Sn2SiGe2 (R3m) was studied in optB88-vdW (remark: doubtful: it includes the strain energy of another functional's geometry), where its alloy formation enthalpy from the R3m parent compounds Sn₂Si₃ and Sn₂Ge₃ equals 5.262 meV atom⁻¹.

Sn4SiGe5 (R3m) was studied in optB88-vdW (remark: doubtful: it includes the strain energy of another functional's geometry), where its alloy formation enthalpy from the R3m parent compounds Sn₂Si₃ and Sn₂Ge₃ equals 4.786 meV atom⁻¹.